First-principles data

| Compound | Space group | System | Theory | Remark | Result |
|---|---|---|---|---|---|
| hexagonal close-packed Li | - | uniaxial strain ∥ [0001]: -1.5% | DFT (PBEsol) | doubtful: the k-mesh, or the interpolation on it, may be too coarse | energy relative to the unstrained cell 0.779 meV/atom; uniaxial stress, positive in tension -0.402 GPa |
| face-centered tetragonal In | - | +3% [100] uniaxial strain, lateral dimensions fixed | DFT (PBEsol) | doubtful | energy relative to the unstrained cell 2.722 meV/atom |
| zinc-blende ZnSe | F-43m | -2% uniaxial strain along [001] | PET-OMat-S (machine-learned potential) | - | energy relative to the unstrained cell 1.348 meV/atom; uniaxial stress, positive in tension -0.896 GPa |
| ordered In0.5Ga0.5N | R-3m | under biaxial strain of -2% in the (0001) plane | PET-OMat-S (machine-learned potential) | - | energy relative to the unstrained cell 11.94 meV/atom; mean in-plane stress, positive in tension -8.798 GPa |